Calculated properties

When a neutral Zr-on-Nb antisite in ZrNbN2 [P3m1] (36-atom cell) is calculated with PBEsol, the mean outward relaxation of the nearest neighbours around the defect is 0.044 angstrom and the displacement d_max of the most displaced host atom is 0.046 angstrom.

When a neutral vacancy on the Al sublattice (site 1 of 6) in Al3As2P [P3m1, no. 156] (36-site supercell) is calculated with PBE, the mean outward relaxation of the nearest neighbours around the defect is -0.014 angstrom and the displacement d_max of the most displaced host atom is 0.238 angstrom.

We ran PBE on a neutral vacancy on the Ba sublattice in tetragonal perovskite BaO3Ti (biaxial ε_∥ = -1% on (001), 40 atoms/cell) and found that its mean outward relaxation of the nearest neighbours around the defect is 0.046 angstrom and its displacement d_max of the most displaced host atom is 0.074 angstrom.

We ran PBEsol on a neutral O vacancy (next to 1 Ir and 2 Mo) in IrMoO5 [Amm2] (28-atom cell) and found that its mean outward relaxation of the nearest neighbours around the defect is -0.104 angstrom and its displacement d_max of the most displaced host atom is 0.280 angstrom.

When neutral antisite Mg on the Zn sublattice in Mg2O3Zn [I4/mmm, no. 139] (biaxial ε_∥ = +0.75% on (001), 30 atoms/cell) is calculated with PBEsol, the mean outward relaxation of the nearest neighbours around the defect is -0.025 angstrom and the displacement d_max of the most displaced host atom is 0.025 angstrom.

We ran PBE on a neutral Ta vacancy in TaRuN [P4/nmm] (24-atom cell) and found that its mean outward relaxation of the nearest neighbours around the defect is 0.073 angstrom and its displacement d_max of the most displaced host atom is 0.244 angstrom.

We ran rev-vdW-DF2 on a neutral Te-on-Se antisite (next to 3 W) in WMoSe2Te2 [P3m1] (24-atom cell) and found that its mean outward relaxation of the nearest neighbours around the defect is 0.054 angstrom and its displacement d_max of the most displaced host atom is 0.054 angstrom.

We ran PBE on neutral antisite Ga on the Sb sublattice (next to 1 Ga and 3 In) in CuPt-ordered GaInSb2 (28-site supercell) and found that its mean outward relaxation of the nearest neighbours around the defect is -0.159 angstrom and its displacement d_max of the most displaced host atom is 0.203 angstrom.

We ran PBE on a neutral Li vacancy in Li2HgI4 [P-42m] (28-atom cell) and found that its mean outward relaxation of the nearest neighbours around the defect is -0.179 angstrom and its displacement d_max of the most displaced host atom is 0.287 angstrom.

When a neutral S-on-P antisite (site 2 of 2) in SnPS3 [Pc] (40-atom cell) is calculated with r2SCAN, the mean outward relaxation of the nearest neighbours around the defect is 0.168 angstrom and the displacement d_max of the most displaced host atom is 0.481 angstrom.

We ran PBEsol on neutral antisite Bi on the Cu sublattice in BiCu2Sn [P-6m2, no. 187] (32-site supercell) and found that its mean outward relaxation of the nearest neighbours around the defect is 0.236 angstrom and its displacement d_max of the most displaced host atom is 0.291 angstrom.

When a neutral vacancy on the Ge sublattice in GeSiTi [Fdd2, no. 43] (36-site supercell) is calculated with PBEsol, the mean outward relaxation of the nearest neighbours around the defect is -0.052 angstrom and the displacement d_max of the most displaced host atom is 0.172 angstrom.